Simulation summary

Compound  Space group  Theory  Volume [Å³/atom]
CSi5  P3m1  SevenNet-0 (machine-learned potential)  16.4
Al2FeLa3O9  P4/mmm  GGA-PBEsol  10.8